{"compound": "Al₇BN₈", "space_group": "Cm", "system": "P(N) center, ordered alloy, substitution at a 2a site surrounded by 1 boron and 3 aluminum atoms, on average 1.83 Å away", "method": "DD-RSH-CAM", "remark": "this charge state isn't settled", "distance from the P atom to its nearest neighbour, N (charge +6) [Å]": 1.72, "displacement of the P atom from the lattice site (charge +6) [Å]": 1.80, "distance from the P atom to its nearest neighbour, N (charge +4) [Å]": 1.74, "displacement of the P atom from the lattice site (charge +4) [Å]": 1.38, "distance from the P atom to its nearest neighbour, N (charge +2) [Å]": 1.84, "displacement of the P atom from the lattice site (charge +2) [Å]": 0.28}